Simulation summary

crystal & case & functional & remark & energy cost of releasing the etch product from the surface into the gas phase [eV] \\
\hline
(01-12) face of α-AlF3 after addition of one AlF3 formula unit & reaction Al(OH)3* → Al(OH)3(g) at the added Al atom (originally bonded to 5 F), 1.92 nm² cell & r2SCAN+rVV10 & not checked against measurements; a state is an ion pair, not a neutral adsorbed molecule & 4.65 \\
fluorinated (-111) facet of m-HfO2 carrying 18.3 F per square nanometre & reaction Hf(C2H5)4* → Hf vacancy + Hf(C2H5)4(g) at a top Hf atom (originally bonded to 6 F; already out on the surface, 6.3 Å from its lattice site), in a rebuilt form of the surface, 1.31 nm² cell & r2SCAN+rVV10 & not checked against measurements; includes a rearrangement of the surface; the surface has many rebuilt forms, and lower ones may exist; the surface is metastable, as it has a lower form & 1.96 \\
ZnF2 (101) & reaction ZnCl* + F* → Zn vacancy + ZnFCl(g) at a top Zn atom (originally bonded to 5 F), 1.32 nm² cell & HSE06-D3(BJ)//r2SCAN+rVV10 & not checked against measurements & 3.25 \\
MgF2(110) & reaction Mg(CF3COO)* + F* → Mg vacancy + MgF(CF3COO)(g) at a top Mg atom (originally bonded to 5 F), 1.58 nm² cell & RPBE//r2SCAN+rVV10 & not checked against measurements & 3.93 \\
amorphous-phase ZrF4 & reaction Zr(C2H5)2* + 2 F* → Zr vacancy + ZrF2(C2H5)2(g) at a top Zr atom (originally bonded to 6 F), 1.39 nm² cell & HSE06-D3(BJ)//r2SCAN+rVV10 & not checked against measurements; one site of one small amorphous model & 2.95 \\
β-PbF2 (111) surface & reaction Pb(PMe3)* + 2 F* → Pb vacancy + PbF2(PMe3)(g) at a top Pb atom (originally bonded to 7 F), 1.35 nm² cell & r2SCAN+rVV10 & not checked against measurements; the vacancy's form may be peculiar to r2SCAN+rVV10 & 2.48 \\
ScF3(100) surface at a six-coordinate site & reaction ScBr* + 2 F* → Sc vacancy + ScF2Br(g) at a top Sc atom (originally bonded to 6 F), 1.62 nm² cell & ωB97M-V//r2SCAN+rVV10 & not checked against measurements; includes a rearrangement of the surface; the vacancy's form may be peculiar to r2SCAN+rVV10 & 4.75 \\
fluorinated bixbyite Y2O3(111), F areal density 3.1 × 10¹⁴ cm⁻² & reaction Y(TMEDA)* + 3 F* → Y vacancy + YF3(TMEDA)(g) (TMEDA = tetramethylethylenediamine) at a top Y atom (originally bonded to 3 O and 3 F), 1.94 nm² cell & r2SCAN+rVV10 & not checked against measurements & 7.54 \\
YF3(010) with one added YF3 unit & reaction YCl3* → YCl3(g) at the added Y atom (originally bonded to 6 F), 1.66 nm² cell & rev-vdW-DF2//r2SCAN+rVV10 & not checked against measurements; a state may be metastable & 2.53 \\
SnF4 (001) & reaction Sn(Me2amd)2* + 2 F* → Sn vacancy + SnF2(Me2amd)2(g) (Me2amd = N,N'-dimethylacetamidinate) at a top Sn atom (originally bonded to 6 F), 1.65 nm² cell & RPBE//r2SCAN+rVV10 & not checked against measurements & 1.12 \\
LaCl3 (10-10) & reaction La(SCH3)3* → La vacancy + La(SCH3)3(g) at a top La atom (originally bonded to 8 Cl), 1.96 nm² cell & HSE06-D3(BJ)//r2SCAN+rVV10 & not checked against measurements & 6.65 \\
MnCl2 (10-14) & reaction Mn(PEt3)* + 2 Cl* → Mn vacancy + MnCl2(PEt3)(g) at a top Mn atom (originally bonded to 5 Cl), 1.58 nm² cell & r2SCAN+rVV10 & not checked against measurements & 2.99 \\
CoCl2(10-14) surface with one added formula unit of CoCl2 & reaction CoI* + Cl* → CoClI(g) at the added Co atom (originally bonded to 4 Cl), 1.49 nm² cell & r2SCAN+rVV10 & not checked against measurements & 1.54 \\
Fe(110) with one atom added on the surface & reaction Fe(hfac)* → Fe(hfac)(g) at the added Fe atom (originally bonded to 4 Fe), 1.44 nm² cell & rev-vdW-DF2//r2SCAN+rVV10 & not checked against measurements; another spin state is close in energy & 4.52 \\
fluorinated α-Al2O3(0001), with 15.3 F per nm² & reaction Al(SCH3)* + 2 F* → Al vacancy + AlF2(SCH3)(g) at a top Al atom (originally bonded to 3 O and 3 F), 1.37 nm² cell & rev-vdW-DF2//r2SCAN+rVV10 & not checked against measurements & 3.13 \\
MgCl2 (10-14) & reaction Mg(tfac)* + Cl* → Mg vacancy + MgCl(tfac)(g) (tfac = trifluoroacetylacetonate) at a top Mg atom (originally bonded to 5 Cl), 1.56 nm² cell & r2SCAN+rVV10 & not checked against measurements & 2.83 \\
CaF2 (111) & reaction Ca(OCH3)* + F* → Ca vacancy + CaF(OCH3)(g) at a top Ca atom (originally bonded to 7 F), 1.52 nm² cell & ωB97M-V//r2SCAN+rVV10 & not checked against measurements & 6.51 \\
amorphous-phase HfOF2 & reaction Hf(acac)4* → Hf vacancy + Hf(acac)4(g) at a top Hf atom (originally bonded to 6 F), 1.39 nm² cell & RPBE//r2SCAN+rVV10 & not checked against measurements; a state may be metastable; crowded by its periodic images; one site of one small amorphous model & -2.57 \\
5-coordinated surface site of GaF3 (01-12) & reaction GaBr3* → Ga vacancy + GaBr3(g) at a top Ga atom (originally bonded to 5 F), 2.01 nm² cell & rev-vdW-DF2//r2SCAN+rVV10 & not checked against measurements; a state may be metastable & 1.79 \\
α-PdCl2(110) & reaction Pd(OH)2* → Pd vacancy + Pd(OH)2(g) at a top Pd atom (originally bonded to 4 Cl), 1.55 nm² cell & RPBE//r2SCAN+rVV10 & not checked against measurements & 2.62 \\
SrF2 (111) & reaction Sr(C2H5)2* → Sr vacancy + Sr(C2H5)2(g) at a top Sr atom (originally bonded to 7 F), 1.29 nm² cell & rev-vdW-DF2//r2SCAN+rVV10 & not checked against measurements & 5.35 \\
CuCl2 (001) & reaction Cu(CH3COO)2* → Cu vacancy + Cu(CH3COO)2(g) at a top Cu atom (originally bonded to 4 Cl), 1.67 nm² cell & RPBE//r2SCAN+rVV10 & not checked against measurements; a lower magnetic state may exist; its electronic state is in doubt & -0.38 \\